rev-vdW-DF2 on r2SCAN+rVV10 geometries gives one Cu atom on free-standing monolayer 1H-MoS2 with two neighbouring S vacancies in the upper face (remark: not checked against measurements) a barrier to pass through the sheet from where it lands (from above) of 3.81 eV and a barrier to pass through the sheet from where it lands (from below) of 2.80 eV.
rev-vdW-DF2 on r2SCAN+rVV10 geometries predicts that one Cu atom on free-standing pristine monolayer 1H-WSe2, at 6% biaxial tension (remark: not checked against measurements) has a barrier to pass through the sheet from where it lands of 0.74 eV.